DFT results

compound; space group; case; theory; remark; surface energy [J/m²]; observed
(10-10)-oriented AlGa5N6 surface; P31m; d_slab = 4.8 Å; PET-OMat-S (machine-learned potential); -; 1.75; -
(001)-oriented A15 W surface; -; d_slab = 3.1 Å; PBE; doubtful: it includes the strain energy of another functional's geometry; 3.52; W (Im-3m): mean surface energy = 2.9 J/m² (crystal-vapour)
(111)-oriented L12 ZnPt3 surface; -; d_slab = 6.7 Å; PBEsol; -; 1.74; -
(11-20)-oriented Al2InP3 surface; P3m1; d_slab = 6.0 Å; PET-OMAD-S+D3(BJ) (machine-learned potential); -; 1.18; -